First-principles data

We ran HISS on an N dangling bond (backed by two Si) with added H near the interface of SiO2 on Si3N4 (d$_{int}$ = 3.7 Å (in a-Si$_{3}$N$_{4}$, from interface #2)) (remark: one site in one model; shallow levels aren't counted; a lower structure may be missing) and found that its q for E$_{VBM}$ ≤ E$_{F}$ ≤ E$_{CBM}$ in a-Si$_{3}$N$_{4}$ is 0.00 e.